Relaxed structures from a DFT study of these cases:
- N on O's site with added F near the interface of amorphous SiO2 on amorphous InGaZnO4 (model 2)
- N on O's site near the interface of amorphous SiO2 on amorphous InGaZnO4 (model 2)

They can include metastable forms and reference structures, such as a clean host or a free molecule. Learned potentials proposed many of the starting structures, and made any amorphous part.

A periodic cell (Ga20In20NO149Si35Zn20, charge +4, net moment 1 μB), relaxed in r2SCAN:
245
Lattice="11 0 0 0 11 0 0 0 26.7144" pbc="T T T"
O 4.757 3.086 0.003
In 8.279 5.704 0.049
O 1.332 6.925 0.089
In 10.969 9.125 0.081
Zn 8.99 1.181 0.223
O 6.997 1.407 0.206
Zn 10.713 3.465 0.578
O 7.23 3.907 0.614
O 6.595 6.86 0.719
Zn 5.858 0.098 0.893
O 6.766 9.428 0.91
O 9.715 10.592 1.013
Zn 2.868 7.704 1.085
Ga 2.559 10.564 1.062
O 9.912 7.894 1.414
Zn 2.39 2.628 1.71
Zn 0.055 6.335 1.676
O 4.228 0.039 1.794
O 9.576 2.439 1.845
O 3.898 6.345 1.822
O 1.61 9.112 1.796
O 1 4.19 1.947
O 1.605 0.896 2.084
O 9.134 5.416 2.059
In 8.511 9.246 2.237
Zn 10.517 0.744 2.456
In 5.726 6.716 2.643
In 7.942 3.49 2.668
O 3.425 3.391 3.101
In 2.808 5.356 3.307
O 1.167 6.732 3.304
O 6.589 2.081 3.401
O 7.473 7.743 3.411
Ga 4.537 10.287 3.468
Ga 1.66 8.514 3.599
O 8.895 10.839 3.553
In 0.116 3.547 3.718
O 6.831 5.159 3.676
Ga 8.559 6.155 3.69
O 3.557 8.762 3.838
O 6.299 10.213 3.914
Zn 4.809 2.473 4.037
Zn 1.907 0.695 4.078
O 0.246 1.609 4.311
Ga 7.332 0.721 4.422
O 9.271 4.078 4.393
O 3.797 0.682 4.455
O 4.486 6.297 4.514
O 0.893 9.919 4.542
Zn 10.059 0.099 5.13
O 1.601 4.592 5.157
O 9.442 6.782 5.202
Zn 6.826 8.724 5.226
Ga 5.861 5.241 5.399
Ga 3.821 7.756 5.607
O 8.62 1.351 5.65
O 4.708 3.716 5.735
O 1.882 7.77 5.71
In 0.375 6.273 5.993
O 6.713 6.865 6.143
O 6.143 1.106 6.216
Ga 2.886 3.664 6.206
O 5.028 9.039 6.266
O 8.226 9.652 6.26
In 9.148 3.172 6.433
Ga 1.092 9.447 6.392
In 4.329 0.143 6.451
O 7.277 4.402 6.461
O 2.637 1.861 6.595
Ga 8.354 6.044 6.664
O 10.974 10.919 6.851
O 9.912 5.059 7.127
O 4.081 6.56 7.137
Zn 6.182 2.87 7.229
O 2.604 10.121 7.208
Zn 7.747 0.383 7.256
Ga 1.02 1.292 7.396
O 10.869 8.406 7.501
O 10.908 2.723 7.58
Ga 9.053 8.864 7.65
Zn 5.73 7.361 7.828
O 2.669 4.137 8.018
O 1.086 6.192 8.147
O 7.955 2.202 8.165
O 8.568 7.152 8.226
Zn 0.414 4.353 8.413
Ga 2.908 6.015 8.369
O 4.563 0.646 8.617
Zn 3.318 2.362 8.733
O 8.22 9.969 8.949
O 5.386 3.196 9.031
O 1.718 1.139 9.137
Ga 0.662 7.868 9.127
In 3.482 9.892 9.059
O 6.499 5.933 9.169
O 2.534 7.944 9.413
O 5.124 8.45 9.423
Ga 8.258 6.103 9.741
Ga 8.478 2.648 9.834
Ga 5.453 4.733 10.015
O 3.71 5.66 10.139
Zn 9.662 10.652 10.094
O 0.168 9.402 10.23
O 9.899 1.561 10.299
O 8.948 4.429 10.286
O 10.735 6.606 10.334
In 5.279 1.491 10.43
Ga 0.716 1.883 10.441
In 6.878 9.063 10.482
O 0.92 3.769 10.589
Ga 3.946 7.535 10.799
O 3.558 2.674 10.856
Ga 2.699 4.222 11.134
O 3.423 10.467 11.057
O 7.258 2.19 11.209
O 8.047 7.279 11.185
O 5.962 10.78 11.419
N 10.857 7.066 11.563
Zn 10.326 4.376 11.702
In 1.553 9.942 11.703
O 8.534 9.993 11.684
O 5.825 4.837 11.831
O 0.954 1.002 12.045
O 5.466 8.014 12.008
O 2.801 8.096 12.189
O 10.97 6.08 12.484
In 9.522 8.443 12.52
In 7.491 0.543 12.671
Zn 6.875 3.483 12.71
O 2.603 5.152 12.667
In 6.777 6.472 12.795
In 4.449 9.766 12.821
Zn 1.715 6.884 13.214
O 0.411 9.003 13.422
O 8.11 4.774 13.544
O 10.364 3.545 13.595
O 6.173 2.018 13.736
O 9.206 0.782 13.822
In 0.685 1.958 13.799
O 2.578 10.398 13.789
O 8.305 7.526 13.941
O 5.864 10.558 14.186
In 3.599 4.99 14.384
O 5.367 6.219 14.437
O 2.397 2.927 14.55
Si 9.189 4.159 14.614
Si 1.296 9.822 14.554
Si 5.75 1 14.945
O 0.333 0.107 15.01
O 2.269 6.485 15.121
Si 9.646 0.022 15.159
O 9.049 9.536 15.249
O 8.406 3.025 15.449
O 4.267 1.284 15.528
Si 8.265 8.13 15.463
O 9.876 5.106 15.749
O 4.123 8.203 15.708
Si 5.395 7.202 15.77
O 6.695 8.132 15.847
O 1.562 8.922 15.843
Si 3.23 2.447 15.863
O 4.106 3.881 16.146
Si 2.615 7.729 16.145
O 6.773 1.136 16.189
O 9.347 0.816 16.503
Si 8.149 1.895 16.581
O 9.023 7.336 16.612
O 2.242 2.103 17.037
O 5.215 6.144 16.982
Si 9.475 5.879 17.152
Si 4.804 4.666 17.481
O 2.594 7.412 17.698
O 6.056 3.8 17.917
O 8.267 5.126 17.913
O 8.22 2.486 18.062
O 10.646 6.114 18.224
O 0.442 0.74 18.311
Si 1.706 1.745 18.524
Si 7.54 3.849 18.594
O 3.687 4.695 18.607
O 1.251 3.117 19.226
O 2.888 0.991 19.338
Si 2.628 7.826 19.279
O 9.851 9.675 19.325
O 3.078 9.353 19.498
Si 10.771 10.998 19.595
Si 10.905 6.491 19.804
O 1.173 7.484 19.861
O 3.683 6.888 20.036
Si 3.818 5.292 20.137
O 7.503 3.851 20.191
Si 2.633 10.693 20.302
O 9.863 1.068 20.412
O 9.723 7.342 20.514
O 1.042 10.597 20.531
O 0.146 5.085 20.58
Si 1.231 3.88 20.658
O 5.28 5.039 20.683
Si 9.312 8.902 20.692
O 2.671 4.556 20.979
O 7.727 8.945 21.044
Si 6.54 4.364 21.403
O 3.354 10.911 21.713
O 0.978 2.751 21.781
Si 9.379 0.517 21.865
O 9.876 9.92 21.888
O 7.762 0.445 21.96
O 5.625 9.803 22.249
O 5.968 3.142 22.291
O 7.307 5.471 22.256
Si 7.218 9.924 22.259
Si 4.407 10.628 22.894
O 10.014 1.467 23.003
Si 0.442 2.214 23.196
O 9.575 4.925 23.436
O 8.837 7.345 23.418
O 5.009 0.991 23.528
Si 8.227 5.839 23.526
Si 5.393 2.548 23.662
O 7.788 9.641 23.763
O 1.375 1.177 24.046
O 3.732 9.758 24.081
O 4.005 3.26 24.195
O 0.469 3.455 24.229
O 0.906 5.98 24.386
Si 8.85 8.607 24.427
Si 10.743 4.854 24.518
O 6.511 2.809 24.82
O 7.464 5.591 24.902
O 3.171 7.287 24.932
O 10.278 9.151 24.878
Si 3.981 8.667 25.233
O 5.574 8.37 25.384
Si 2.052 6.255 25.488
Si 1.174 1.237 25.657
Si 3.49 3.419 25.711
O 2.786 4.851 25.935
O 8.155 8.094 25.85
O 10.182 4.888 26.077
O 10.758 1.814 26.197
O 2.382 2.285 26.273
O 1.455 10.767 26.277
Si 6.374 2.862 26.432
Si 6.687 8.214 26.527
O 3.555 9.189 26.71

A periodic cell (Ga20In20NO149Si35Zn20, charge +5), relaxed in r2SCAN:
245
Lattice="11 0 0 0 11 0 0 0 26.7144" pbc="T T T"
O 1.289 6.903 0.085
In 10.916 9.138 0.074
Zn 8.967 1.197 0.166
O 6.976 1.398 0.211
Zn 10.747 3.473 0.516
O 7.21 3.888 0.612
O 6.55 6.84 0.703
Zn 5.814 0.081 0.856
O 6.725 9.418 0.869
Zn 2.844 7.723 1.008
Ga 2.541 10.566 1.042
O 9.656 10.613 0.98
O 9.921 7.952 1.498
Zn 0.01 6.337 1.625
Zn 2.45 2.574 1.67
O 4.202 0.03 1.799
O 3.826 6.368 1.806
O 1.596 9.105 1.772
O 9.638 2.475 1.862
O 1.044 4.208 1.902
O 9.106 5.442 1.99
O 1.58 0.885 2.089
In 8.445 9.285 2.21
Zn 10.489 0.701 2.435
In 7.943 3.504 2.65
In 5.646 6.736 2.625
O 3.52 3.37 2.997
In 2.788 5.287 3.229
O 6.61 2.099 3.401
O 1.095 6.74 3.365
O 7.36 7.797 3.354
Ga 8.468 6.258 3.542
Ga 4.518 10.284 3.478
O 8.89 10.833 3.546
In 0.067 3.419 3.555
O 6.815 5.185 3.635
Ga 1.641 8.55 3.558
O 3.515 8.762 3.859
O 6.284 10.226 3.909
Zn 4.824 2.462 4.031
Zn 1.891 0.669 4.088
O 0.238 1.567 4.341
O 9.302 4.057 4.337
Ga 7.327 0.729 4.419
O 3.776 0.688 4.46
O 4.452 6.284 4.527
O 0.878 9.881 4.581
O 1.659 4.522 5
O 9.36 6.859 5.036
Zn 10.059 0.047 5.138
Zn 6.806 8.733 5.241
Ga 5.893 5.249 5.369
In 0.353 6.233 5.426
O 8.636 1.325 5.642
Ga 3.769 7.735 5.632
O 4.747 3.734 5.744
O 1.821 7.717 5.813
O 6.708 6.847 6.145
O 6.153 1.094 6.175
Ga 2.905 3.719 6.176
O 5.017 9.016 6.25
In 9.187 3.173 6.345
O 8.258 9.6 6.292
In 4.334 0.153 6.446
O 7.379 4.411 6.44
Ga 1.102 9.434 6.459
O 2.646 1.932 6.642
Ga 8.427 6.061 6.557
O 10.132 5.165 6.834
O 0.007 10.948 6.856
Zn 7.768 0.357 7.232
Zn 6.199 2.866 7.213
O 3.952 6.623 7.226
O 2.635 10.13 7.209
Ga 1 1.361 7.399
O 10.831 2.758 7.632
O 10.933 8.495 7.709
Ga 9.088 8.816 7.696
Zn 5.677 7.35 7.807
O 2.512 4.256 7.94
O 7.918 2.161 8.127
O 8.657 7.049 8.178
Zn 0.345 4.477 8.263
Ga 2.787 6.066 8.476
O 4.585 0.7 8.59
Zn 3.304 2.465 8.715
O 5.329 3.228 8.978
O 0.99 6.132 9.012
O 8.265 9.92 8.976
O 1.707 1.216 9.142
In 3.553 9.95 9.062
O 6.431 5.953 9.16
Ga 0.706 7.931 9.295
O 5.16 8.485 9.416
O 2.551 8.124 9.506
Ga 8.182 6.047 9.679
Ga 8.424 2.606 9.789
Ga 5.401 4.726 10.029
O 8.951 4.396 10.171
O 3.715 5.716 10.17
Zn 9.61 10.675 10.177
O 9.876 1.567 10.302
In 5.219 1.501 10.449
Ga 0.7 1.912 10.467
In 6.928 9.044 10.494
O 0.014 9.18 10.576
O 3.586 2.835 10.847
Ga 4.057 7.552 10.793
O 0.871 3.711 10.906
O 3.466 10.649 11.043
O 8.222 7.235 11.111
O 7.229 2.196 11.201
Ga 2.627 4.309 11.234
O 5.984 10.783 11.392
O 0.119 6.752 11.721
In 1.653 10.007 11.737
O 8.523 9.956 11.709
Zn 10.07 4.1 11.76
O 5.929 4.865 11.806
O 0.88 0.95 12.036
O 5.609 8.003 11.972
O 2.998 8.246 12.205
In 9.726 8.424 12.318
N 10.768 5.823 12.53
In 7.472 0.519 12.69
O 2.662 5.363 12.691
Zn 6.836 3.468 12.755
In 6.915 6.476 12.789
In 4.513 9.795 12.787
Zn 1.889 7.16 13.345
O 0.559 8.95 13.456
O 10.285 3.306 13.639
O 8.179 4.706 13.566
O 0.168 5.928 13.67
O 9.147 0.66 13.846
In 0.817 1.932 13.804
O 6.149 1.993 13.754
O 8.532 7.518 13.818
O 2.607 10.506 13.776
O 5.864 10.541 14.185
In 3.653 5.055 14.402
O 5.449 6.246 14.393
O 2.477 2.984 14.516
Si 1.374 9.869 14.585
Si 9.18 3.999 14.68
O 0.357 0.12 14.996
Si 5.735 0.97 14.969
O 2.445 6.593 15.196
Si 9.67 10.966 15.176
O 9.258 9.431 15.335
Si 8.458 8.033 15.381
O 4.257 1.284 15.547
O 8.262 2.936 15.462
Si 5.537 7.209 15.74
O 6.878 8.078 15.725
O 4.311 8.273 15.759
Si 3.265 2.491 15.863
O 9.935 4.822 15.863
O 1.747 9.025 15.882
O 4.159 3.908 16.141
O 6.738 1.027 16.229
Si 2.799 7.832 16.213
O 9.34 0.769 16.507
O 9.137 7.135 16.495
Si 8.107 1.802 16.611
O 5.352 6.139 16.943
O 2.228 2.162 17.002
Si 9.541 5.73 17.181
Si 4.864 4.696 17.478
O 2.749 7.503 17.755
O 6.063 3.778 17.953
O 8.31 5.053 17.973
O 8.195 2.402 18.085
O 0.444 0.767 18.289
O 10.693 6.052 18.25
Si 1.705 1.778 18.495
Si 7.552 3.779 18.623
O 3.711 4.796 18.565
O 1.249 3.143 19.21
O 2.894 1.022 19.3
Si 2.683 7.868 19.343
O 9.874 9.686 19.313
Si 10.779 0.021 19.576
O 3.131 9.389 19.587
Si 10.947 6.499 19.811
O 1.196 7.519 19.83
Si 3.847 5.306 20.127
O 3.691 6.903 20.134
O 7.526 3.764 20.22
Si 2.646 10.756 20.309
O 9.855 1.077 20.397
O 9.754 7.351 20.504
O 1.054 10.647 20.521
O 5.322 5.018 20.618
O 0.213 5.118 20.628
Si 1.268 3.886 20.654
Si 9.332 8.908 20.675
O 2.731 4.512 20.957
O 7.742 8.945 21.023
Si 6.547 4.338 21.385
O 3.357 0.019 21.721
Si 9.38 0.519 21.849
O 1.002 2.748 21.768
O 9.884 9.925 21.879
O 7.765 0.442 21.963
O 7.305 5.474 22.211
O 5.616 9.822 22.205
Si 7.212 9.919 22.231
O 5.949 3.146 22.298
Si 4.411 10.649 22.874
O 10.017 1.474 22.985
Si 0.447 2.212 23.171
O 9.548 4.891 23.412
O 8.849 7.32 23.415
Si 8.212 5.825 23.487
O 5.031 0.977 23.566
Si 5.386 2.543 23.663
O 7.755 9.606 23.745
O 1.369 1.169 24.032
O 3.721 9.746 24.035
O 3.987 3.247 24.185
O 0.471 3.451 24.214
O 0.875 5.982 24.365
Si 8.825 8.587 24.411
Si 10.723 4.843 24.484
O 6.499 2.815 24.827
O 7.415 5.576 24.847
O 3.129 7.293 24.943
O 10.242 9.154 24.876
Si 3.962 8.669 25.196
O 5.548 8.342 25.353
Si 2.015 6.244 25.471
Si 1.15 1.227 25.634
Si 3.466 3.412 25.693
O 8.136 8.058 25.845
O 2.755 4.842 25.917
O 10.154 4.885 26.046
O 10.732 1.812 26.171
O 2.36 2.272 26.264
O 1.415 10.762 26.277
Si 6.343 2.848 26.431
Si 6.656 8.188 26.501
O 4.726 3.075 26.712
In 8.22 5.67 26.697
O 3.549 9.216 26.674

A periodic cell (Ga20In20NO149Si35Zn20, charge +4, net moment 1 μB), relaxed in r2SCAN:
245
Lattice="11 0 0 0 11 0 0 0 26.7144" pbc="T T T"
In 8.229 5.668 0.018
O 1.289 6.867 0.112
In 10.906 9.136 0.107
Zn 8.982 1.195 0.207
O 6.986 1.385 0.222
Zn 10.751 3.46 0.545
O 7.224 3.875 0.62
O 6.553 6.832 0.724
Zn 5.836 0.091 0.928
O 6.727 9.412 0.884
O 9.649 10.599 1.01
Zn 2.829 7.695 1.061
Ga 2.54 10.536 1.065
O 9.882 7.93 1.491
Zn 2.44 2.549 1.688
Zn 10.998 6.341 1.67
O 4.201 0.004 1.814
O 3.829 6.314 1.795
O 1.562 9.084 1.786
O 9.634 2.449 1.868
O 1.047 4.171 1.922
O 9.115 5.422 2.018
O 1.58 0.859 2.096
In 8.426 9.272 2.255
Zn 10.489 0.682 2.476
In 5.636 6.714 2.642
In 7.953 3.478 2.671
O 3.511 3.345 3.013
In 2.779 5.269 3.241
O 6.622 2.06 3.391
O 1.078 6.715 3.389
O 7.359 7.76 3.385
Ga 4.537 10.23 3.495
In 0.086 3.413 3.604
O 6.816 5.154 3.635
Ga 8.47 6.222 3.582
Ga 1.64 8.52 3.588
O 8.921 10.805 3.583
O 3.525 8.698 3.78
O 6.327 10.206 3.839
Zn 4.832 2.421 4.02
Zn 1.905 0.634 4.098
O 0.254 1.542 4.347
O 3.792 0.647 4.449
Ga 7.335 0.705 4.445
O 9.303 4.025 4.356
O 4.45 6.248 4.517
O 0.892 9.858 4.612
O 1.641 4.507 5.016
O 9.352 6.824 5.081
Zn 10.081 0.029 5.181
Zn 6.793 8.71 5.267
Ga 5.89 5.208 5.366
In 0.348 6.231 5.528
Ga 3.802 7.704 5.634
O 8.655 1.299 5.661
O 4.751 3.697 5.701
O 1.856 7.696 5.8
Ga 2.922 3.693 6.15
O 4.982 9.067 6.105
O 6.173 1.064 6.153
O 6.683 6.803 6.167
O 8.232 9.57 6.322
In 4.334 0.131 6.448
In 9.209 3.138 6.386
O 7.368 4.364 6.424
Ga 1.091 9.386 6.5
O 2.694 1.89 6.611
Ga 8.403 6.014 6.601
O 10.092 5.122 6.885
O 0.023 10.916 6.901
Zn 6.239 2.825 7.203
O 4.017 6.607 7.211
O 2.619 10.108 7.242
Zn 7.774 0.329 7.265
Ga 1.07 1.304 7.417
O 10.907 2.719 7.61
O 10.882 8.366 7.642
Ga 9.055 8.757 7.721
O 2.595 4.237 7.907
Zn 5.762 7.063 7.948
O 7.98 2.157 8.132
O 8.495 7.018 8.238
Zn 0.409 4.424 8.271
Ga 2.83 6.069 8.461
O 4.713 0.488 8.571
Zn 3.384 2.471 8.623
O 1.028 6.133 8.813
O 5.281 3.068 8.901
In 3.616 9.801 9.046
O 8.281 9.891 9.008
O 1.849 1.307 9.14
O 6.393 5.636 9.222
Ga 0.707 7.923 9.311
O 5.237 8.336 9.445
O 2.618 7.995 9.467
Ga 8.473 2.596 9.81
Ga 8.105 5.979 9.768
Zn 9.721 10.597 10.138
O 9 4.382 10.189
Ga 5.28 4.474 10.161
O 3.688 5.665 10.194
O 0.39 9.613 10.166
O 9.905 1.531 10.323
In 5.183 1.344 10.442
Ga 0.718 1.875 10.431
In 6.964 8.997 10.534
O 0.976 3.683 10.756
Ga 4.024 7.492 10.839
O 10.665 7.257 10.91
O 3.917 3.033 10.98
O 3.581 10.632 11.035
O 7.223 2.189 11.159
Ga 2.647 4.309 11.248
O 8.019 7.173 11.195
O 6.09 10.726 11.446
Zn 10.31 4.314 11.651
N -0.001 6.193 11.655
O 8.658 9.898 11.739
In 1.696 10.067 11.712
O 5.823 4.85 11.921
O 5.497 8.003 12.05
O 1.044 1.062 12.053
O 2.881 8.216 12.184
In 7.612 0.542 12.629
In 9.64 8.323 12.583
Zn 6.867 3.47 12.716
O 2.564 5.31 12.739
In 4.539 9.778 12.839
In 6.786 6.469 12.858
O 10.874 6.543 12.959
Zn 1.775 7.094 13.307
O 0.511 9.139 13.396
O 8.12 4.794 13.544
O 10.379 3.611 13.558
O 6.289 1.956 13.715
O 9.299 0.824 13.808
In 0.699 2.029 13.786
O 2.683 10.485 13.804
O 8.259 7.587 13.979
O 5.907 10.529 14.24
In 3.608 5.084 14.419
O 5.383 6.303 14.514
O 2.413 2.982 14.556
Si 9.211 4.2 14.604
Si 1.384 9.925 14.555
Si 5.813 0.991 14.945
O 0.407 0.191 15.027
Si 9.718 0.058 15.154
O 2.324 6.594 15.18
O 9.119 9.571 15.253
O 8.45 3.043 15.429
O 4.33 1.356 15.489
Si 8.293 8.185 15.496
Si 3.268 2.486 15.849
O 9.896 5.127 15.756
O 4.178 8.295 15.819
Si 5.432 7.271 15.855
O 1.627 9.029 15.855
O 6.744 8.183 15.962
O 4.123 3.933 16.149
O 6.816 1.156 16.203
Si 2.658 7.829 16.205
O 9.393 0.849 16.495
Si 8.192 1.924 16.571
O 9.092 7.378 16.613
O 2.304 2.099 17.036
O 5.227 6.192 17.05
Si 9.504 5.911 17.153
Si 4.818 4.698 17.494
O 2.575 7.485 17.749
O 6.074 3.828 17.916
O 8.281 5.174 17.915
O 8.261 2.533 18.046
O 10.674 6.124 18.235
O 0.468 0.737 18.311
Si 1.736 1.745 18.513
Si 7.562 3.883 18.581
O 3.688 4.698 18.61
O 1.261 3.114 19.212
Si 2.631 7.838 19.338
O 9.876 9.669 19.327
O 2.903 0.995 19.352
Si 10.781 0.005 19.592
O 3.089 9.358 19.586
Si 10.912 6.485 19.819
O 1.183 7.471 19.925
Si 3.811 5.283 20.143
O 3.695 6.881 20.061
O 7.516 3.86 20.18
Si 2.633 10.719 20.338
O 9.845 1.059 20.401
O 9.72 7.336 20.518
Si 1.225 3.869 20.648
O 0.132 5.066 20.583
O 1.04 10.63 20.557
O 5.265 4.999 20.692
Si 9.317 8.897 20.686
O 2.657 4.553 20.981
O 7.728 8.939 21.032
Si 6.544 4.348 21.392
O 0.975 2.731 21.767
O 3.347 10.96 21.751
Si 9.368 0.507 21.857
O 9.869 9.912 21.891
O 7.753 0.43 21.969
O 7.292 5.478 22.235
O 5.612 9.792 22.237
O 6.003 3.119 22.297
Si 7.207 9.907 22.251
Si 4.411 10.625 22.906
O 10.005 1.459 22.993
Si 0.436 2.197 23.181
O 9.546 4.89 23.422
O 8.842 7.318 23.429
Si 8.208 5.821 23.51
O 5.038 0.968 23.558
Si 5.414 2.53 23.663
O 7.762 9.605 23.76
O 1.362 1.155 24.036
O 3.725 9.742 24.082
O 4.017 3.24 24.184
O 0.462 3.44 24.214
O 0.869 5.967 24.388
Si 8.825 8.581 24.433
Si 10.716 4.828 24.502
O 6.522 2.793 24.831
O 7.423 5.568 24.874
O 10.243 9.141 24.899
O 3.119 7.277 24.951
Si 3.955 8.646 25.231
O 5.541 8.322 25.377
Si 2.013 6.224 25.494
Si 1.161 1.211 25.645
Si 3.483 3.395 25.693
O 2.763 4.82 25.912
O 8.128 8.051 25.855
O 10.146 4.857 26.059
O 10.748 1.803 26.183
O 2.38 2.251 26.257
O 1.426 10.746 26.284
Si 6.362 2.835 26.439
Si 6.654 8.182 26.524
O 4.745 3.065 26.709
O 3.534 9.173 26.709

A periodic cell (Ga20In20NO149Si35Zn20, charge +5), relaxed in r2SCAN:
245
Lattice="11 0 0 0 11 0 0 0 26.7144" pbc="T T T"
Zn 8.949 1.224 0.145
O 1.272 6.913 0.101
In 10.88 9.178 0.085
O 6.961 1.426 0.164
Zn 10.756 3.479 0.532
O 7.18 3.922 0.603
O 6.545 6.888 0.694
Zn 5.81 0.168 0.931
O 6.682 9.465 0.885
Zn 2.822 7.764 0.993
Ga 2.509 10.605 1.026
O 9.608 10.637 1
O 9.884 7.965 1.5
Zn 10.979 6.351 1.625
O 1.548 9.14 1.746
O 4.168 0.025 1.81
O 9.599 2.502 1.841
Zn 2.482 2.554 1.758
O 3.77 6.376 1.779
O 1.028 4.205 1.956
O 9.083 5.448 2.016
O 1.526 0.908 2.075
In 8.398 9.287 2.212
Zn 10.364 0.728 2.476
In 7.887 3.495 2.638
In 5.584 6.769 2.586
O 3.56 3.387 3.053
O 6.55 2.023 3.232
In 2.741 5.282 3.212
O 7.276 7.824 3.347
O 1.05 6.765 3.391
Ga 8.383 6.307 3.505
Ga 1.558 8.575 3.517
Ga 4.396 10.278 3.505
In 0.002 3.421 3.589
O 6.752 5.198 3.596
O 8.78 10.817 3.579
O 3.412 8.741 3.862
O 6.134 10.197 4.042
Zn 1.707 0.603 4.066
Zn 4.828 2.429 4.149
O 0.067 1.522 4.322
O 3.568 0.664 4.414
Ga 7.203 0.728 4.39
O 9.202 3.939 4.372
O 4.379 6.323 4.494
O 0.753 9.815 4.609
O 1.575 4.536 4.989
O 9.282 6.844 5.012
Zn 9.883 0.025 5.231
Ga 5.817 5.272 5.301
In 0.294 6.274 5.431
Zn 6.625 8.738 5.364
Ga 3.685 7.702 5.648
O 8.393 1.198 5.763
O 5.826 1.439 5.843
O 4.644 3.876 5.793
O 1.77 7.703 5.979
O 6.61 6.828 6.134
Ga 2.829 3.798 6.191
O 4.751 9.09 6.341
In 4.151 0.365 6.414
In 9.06 3.072 6.363
O 7.31 4.401 6.4
O 8.055 9.561 6.425
Ga 8.367 6.019 6.515
Ga 1.033 9.455 6.501
O 2.614 2.008 6.688
O 10.071 5.197 6.815
O 10.944 10.973 6.876
Zn 6.09 2.931 7.182
Zn 7.349 0.278 7.347
O 3.949 6.614 7.261
O 2.498 10.308 7.283
Ga 0.963 1.375 7.42
O 10.755 2.776 7.584
O 10.799 8.473 7.728
Ga 8.938 8.729 7.77
O 2.386 4.371 7.93
Zn 5.763 6.743 7.951
O 7.787 2.16 8.136
Zn 0.263 4.525 8.207
O 8.389 6.943 8.209
O 5.487 0.026 8.254
Ga 2.713 6.17 8.531
In 3.999 9.417 8.49
Zn 3.112 2.724 8.879
O 5.092 2.857 8.909
O 0.888 6.121 9.128
O 8.266 9.787 9.131
O 1.633 1.503 9.167
O 6.366 5.353 9.215
Ga 0.692 7.956 9.274
O 2.578 8.037 9.338
O 5.351 8.074 9.484
Ga 8.066 5.842 9.717
Ga 8.329 2.512 9.811
In 5.239 1.01 10.119
Ga 5.167 4.314 10.235
O 3.675 5.711 10.186
Zn 9.644 10.586 10.219
O 3.572 10.686 10.223
O 9.793 1.491 10.341
O 8.917 4.258 10.256
Ga 0.552 1.992 10.509
In 6.988 8.883 10.607
O 0.154 9.222 10.598
O 3.673 3.169 10.9
Ga 4.185 7.423 10.864
O 7.067 2.001 11.136
O 8.202 7.067 11.113
O 0.791 3.706 11.184
Ga 2.482 4.474 11.287
In 1.997 10.162 11.389
O 5.884 10.526 11.569
O 0.161 6.742 11.83
O 8.553 9.855 11.787
Zn 9.911 4.142 11.928
O 5.89 4.757 11.925
O 1.01 0.935 11.961
O 5.659 7.822 12.132
O 3.107 8.377 12.075
In 9.88 8.445 12.38
In 7.429 0.418 12.711
Zn 6.773 3.316 12.75
O 2.714 5.551 12.707
N 10.787 5.814 12.654
In 7.042 6.319 12.832
In 4.668 9.513 13.115
Zn 1.91 7.275 13.287
O 8.287 4.551 13.499
O 0.693 8.917 13.453
O 2.745 10.548 13.586
In 0.998 1.99 13.7
O 10.387 3.244 13.748
O 9.14 0.668 13.801
O 6.231 1.899 13.847
O 0.236 5.89 13.769
O 8.669 7.437 13.825
In 3.725 5.11 14.384
Si 1.503 9.94 14.443
O 5.973 10.475 14.372
O 2.636 3.028 14.476
O 5.6 6.155 14.462
Si 9.244 3.923 14.727
O 0.449 0.165 14.851
Si 5.814 0.93 15.095
Si 9.756 10.993 15.095
O 2.538 6.694 15.153
O 9.383 9.434 15.244
Si 8.597 8.024 15.362
O 8.274 2.92 15.507
O 4.323 1.29 15.626
O 4.47 8.288 15.615
Si 5.679 7.187 15.748
O 7.016 8.057 15.714
O 1.986 9.2 15.776
Si 3.362 2.543 15.871
O 9.942 4.816 15.887
O 4.256 3.958 16.134
Si 2.936 7.936 16.136
O 6.8 1.014 16.366
O 9.431 0.762 16.456
O 9.27 7.172 16.518
Si 8.193 1.781 16.659
O 2.275 2.269 16.982
O 5.43 6.199 17.001
Si 9.601 5.744 17.203
Si 4.95 4.729 17.486
O 2.904 7.644 17.684
O 6.143 3.793 17.949
O 8.362 5.091 18.008
O 8.312 2.426 18.114
O 0.493 0.855 18.265
O 10.766 6.037 18.262
Si 1.757 1.862 18.478
O 3.772 4.825 18.547
Si 7.626 3.793 18.642
O 1.304 3.216 19.22
O 2.946 1.092 19.27
Si 2.772 7.946 19.286
O 9.918 9.761 19.282
Si 10.831 0.092 19.546
O 3.213 9.461 19.57
O 1.271 7.589 19.722
Si 0.032 6.559 19.795
Si 3.91 5.36 20.102
O 3.747 6.955 20.084
O 7.566 3.768 20.239
Si 2.702 10.824 20.281
O 9.913 1.145 20.375
O 9.844 7.426 20.48
O 1.109 10.698 20.477
O 5.395 5.085 20.57
Si 9.389 8.976 20.647
Si 1.34 3.953 20.667
O 0.315 5.21 20.657
O 2.816 4.561 20.955
O 7.798 8.995 20.994
Si 6.572 4.367 21.381
O 3.396 0.085 21.702
Si 9.419 0.582 21.819
O 1.058 2.82 21.781
O 7.803 0.493 21.918
O 9.934 9.992 21.851
O 7.322 5.496 22.222
O 5.65 9.874 22.171
Si 7.249 9.971 22.195
O 5.91 3.199 22.281
Si 4.442 10.686 22.856
O 10.04 1.544 22.956
Si 0.473 2.269 23.169
O 9.543 4.921 23.44
O 8.849 7.36 23.42
Si 8.215 5.866 23.501
O 5.055 1.008 23.563
Si 5.366 2.586 23.654
O 7.782 9.664 23.711
O 1.373 1.21 24.031
O 3.736 9.766 23.996
O 3.954 3.256 24.185
O 0.482 3.494 24.227
O 0.858 6.023 24.379
Si 8.822 8.636 24.407
Si 10.719 4.875 24.509
O 6.479 2.888 24.809
O 7.411 5.638 24.86
O 3.113 7.323 24.947
O 10.243 9.192 24.878
Si 3.945 8.706 25.182
O 5.53 8.384 25.353
Si 2.005 6.27 25.482
Si 1.13 1.26 25.631
Si 3.439 3.426 25.698
O 8.118 8.143 25.841
O 2.741 4.864 25.915
O 10.153 4.907 26.073
O 10.704 1.839 26.151
O 2.334 2.295 26.28
O 1.382 10.791 26.265
Si 6.324 2.882 26.414
Si 6.639 8.246 26.5
O 4.707 3.087 26.706
In 8.207 5.692 26.712
O 3.509 9.254 26.653
